| Formula | Space group | Case | Functional | Remark | Average in-plane normal stress (+ tensile, − compressive) [GPa] |
|---|---|---|---|---|---|
| tetragonal Sb₂InSn | P4/mmm | -2% equibiaxial strain in (001) | r2SCAN-L | - | -3.183 |
| tetragonal SrCaPt₄Sb₄ | P4mm | +1.5% equibiaxial strain in (001) | r²SCAN | - | 1.262 |
| ZnWO4 | P2/c | +2% biaxial strain in the (010) plane, other dimensions held | GGA-PBEsol | - | 6.887 |
| cubic BaTiO3 | Pm-3m | -1.6% biaxial strain in the (001) plane | r²SCAN | - | -6.053 |
| monoclinic Ba₃SrCu₄O₈ | Cm | +1% equibiaxial strain in (010) | optPBE-vdW | - | 1.561 |
| CsCl-type NiMn | - | -0.5% equibiaxial strain in (001) | r²SCAN | - | -0.692 |
| trigonal SrRuFeO₆ | P3̄1c | -4.5% equibiaxial strain in (0001) | GGA-PBEsol | doubtful | -11.38 |
| hexagonal ordered In₀.₂₅Al₀.₇₅S | P6₃mc | +3% equibiaxial strain in (0001) | r2SCAN+D3(BJ) | - | 3.697 |
| orthorhombic HgGeSe | Pmn2₁ | +3.6% equibiaxial strain in (001) | GGA-PBEsol | - | 1.820 |
| Zr4In2AlGa | Cmmm | -2% biaxial strain in the (001) plane | HSE | - | -4.711 |
| zircon-type scandium vanadate | I4₁/amd | +3% biaxial (110) strain at constant perpendicular cell length | GGA-PBEsol | - | 9.582 |
| tetragonal Sc₂ZnSb₄ | P4̄m2 | +1.6% equibiaxial strain in (001) | r²SCAN | - | 1.547 |
| cubic RhBiSe | P2₁3 | +3% biaxial (111) strain at constant perpendicular cell length | r²SCAN | - | 6.515 |
| stannite Cu2CdGeSe4 | I-42m | +2% biaxial strain in the (001) plane, other dimensions held | GGA-PBEsol | doubtful | 2.584 |
| monoclinic InGa₃N₃Sb | Cm | +1.2% equibiaxial strain in (001) | AM05 | - | 0.927 |
| orthorhombic ordered Sn₃Te₀.₅Se₀.₅ | Pmm2 | +1.6% biaxial (010) strain at constant perpendicular cell length | GGA-PBEsol | - | 1.900 |